Simulation summary

formula, space group, system, method, defect formation energy of the +1 charge state for E_F at the valence band edge [eV], defect formation energy of the 0 charge state for E_F at the valence band edge [eV], defect formation energy of the -1 charge state for E_F at the valence band edge [eV]
Ba₂S₄Ti, P2₁/m, "Al at the Ti position (Al(Ti)), in the growth that favours it most", r2SCAN+rVV10 with HSE06 band edges, 0.08, 0.62, 1.77